First-principles data

| Crystal | Space group | System | measured | Theory | Result |
|---|---|---|---|---|---|
| γ-TaNO | - | uniaxial [010] strain of -0.5% | - | rev-vdW-DF2 | hole effective mass m_h* harmonically averaged over directions 1.113 m_0 |
| Li2TaNbO6 | #146 | biaxial ε_∥ = +1.2%, (0001) plane | - | DFT-HSE06 | computed direct band gap 5.005 eV |
| WPtSe4 | #31 | using the WSnSe4 cell parameters | - | rev-vdW-DF2 | DOS within ~0.4 eV of E_F 0.553 states/eV per atom |
| rocksalt calcium oxide | #225 | - | bulk modulus 113 GPa | rigid-ion Morse (force field) | bulk modulus K 120 GPa |